{"compound": "La6InAgZn4", "space_group": "I4/mmm, no. 139", "system": "at the lattice parameters of Y6InAgZn4", "method": "DFT-PBEsol", "density of states within about 0.4 eV of the Fermi energy [states/eV per atom]": 0.845}
{"compound": "FeAu7", "space_group": "Fm-3m, no. 225", "method": "hybrid DFT (HSE06)", "remark": "not the ground state", "bulk modulus K [GPa]": 125}
{"compound": "Ca2AgIn", "space_group": "P4/mmm, no. 123", "method": "PET-MAD-S 1.6 (machine-learned potential)", "bulk modulus K [GPa]": 40}
{"compound": "MgTl2Cl4", "space_group": "C2/m, no. 12", "method": "DFT (r2SCAN)", "atomic volume [Å^3/atom]": 26.7}
{"compound": "TiSiC2", "space_group": "R3m", "system": "+0.5% uniaxial strain along [0001]", "method": "PET-OMat-S (machine-learned potential)", "atomic volume [Å^3/atom]": 12.0}
{"compound": "ScPdNi4", "space_group": "F-43m", "method": "SG4", "remark": "without LO-TO splitting", "top zone-centre optical mode [cm⁻¹]": 379}
{"compound": "BAl3P3Sb", "space_group": "Pmm2, no. 25", "method": "DFT (LDA)", "density of states within about 0.2 eV of the Fermi energy [states/eV per atom]": 0.122}
{"compound": "Ca3GeN3", "space_group": "R-3", "method": "DFT (r2SCAN)", "harmonic mean of the directional hole effective masses [mₑ]": 1.279}
{"compound": "CdCuOS", "space_group": "P4/nmm, no. 129", "system": "(100) biaxial strain, ε = -0.75%", "method": "SevenNet-0 (machine-learned potential)", "remark": "without LO-TO splitting", "top zone-centre optical mode [cm⁻¹]": 521}
{"compound": "CuGePS", "space_group": "R3m, no. 160", "method": "WC", "lowest zone-centre optic mode frequency (negative when imaginary) [cm⁻¹]": 70.72}
{"compound": "O1-nickel(IV) oxide", "space_group": "P-3m1, no. 164", "system": "uniaxial strain ε = +1.5% along [1-100]", "method": "r2SCAN+D3(BJ)", "⟨ε⊥⟩ [%]": -0.429}
{"compound": "Zr2Au3In2", "space_group": "R-3m", "method": "BEEF-vdW", "heat of formation [eV/atom]": -0.27}
{"compound": "CuSi", "space_group": "Immm, no. 71", "system": "under 10 GPa", "method": "r2SCAN+rVV10", "remark": "doubtful", "mean carrier speed at the Fermi energy [10⁵ m/s]": 8.403}
{"compound": "Mg2SSe", "space_group": "P-4m2, no. 115", "system": "(100) biaxial strain, ε = +1%", "method": "DFT (r2SCAN)", "ΔE vs. the undeformed cell [meV per atom]": 1.372, "average of the two in-plane principal stresses (tension taken as positive) [GPa]": 0.935}
{"compound": "Ti2GeN", "space_group": "P63/mmc, no. 194", "method": "PET-OMat-S (machine-learned potential)", "heat of formation [eV/atom]": -1.23}
{"compound": "LaYMo2N6", "space_group": "Pm, no. 6", "system": "uniaxial strain ε = -1.2% along [001]", "method": "DFT-PBEsol", "remark": "without LO-TO splitting", "top zone-centre optical mode [cm⁻¹]": 931}
{"compound": "CaZr2TeO8", "space_group": "Cmmm, no. 65", "system": "(001) biaxial strain, ε = +1.5%", "method": "SevenNet-l3i5+D3(BJ) (machine-learned potential)", "remark": "without LO-TO splitting", "top zone-centre optical mode [cm⁻¹]": 748}
{"compound": "SiTiN2O", "space_group": "I4mm, no. 107", "method": "DFT (r2SCAN)", "remark": "doubtful", "average electron effective mass [mₑ]": 1.03}
{"compound": "2H-carborundum", "space_group": "P63mc, no. 186", "system": "uniaxial strain ε = +2.4% along [1-100]", "method": "Tersoff (force field)", "ΔE vs. the undeformed cell [meV per atom]": 8.264, "stress along the uniaxial loading direction (positive for tension) [GPa]": 10.63}
{"compound": "Pt2AgAu5", "space_group": "I4/mmm, no. 139", "method": "PET-OMAD-S (machine-learned potential)", "remark": "without LO-TO splitting", "top zone-centre optical mode [cm⁻¹]": 176}
{"compound": "BaZrN2O8", "space_group": "P-3m1, no. 164", "method": "mBJ", "remark": "doubtful", "average electron effective mass [mₑ]": 1.02}
{"compound": "TaIr2In", "space_group": "I4/mmm, no. 139", "method": "hybrid DFT (HSE06)", "density of states within about 0.2 eV of the Fermi energy [states/eV per atom]": 0.086}
{"compound": "CaNiPb", "space_group": "P4/nmm, no. 129", "method": "DFT (r2SCAN)", "heat of formation [eV/atom]": -0.33}
{"compound": "Sr2AuZn", "space_group": "Amm2, no. 38", "method": "PET-MAD-S 1.6 (machine-learned potential)", "heat of formation [eV/atom]": -0.53}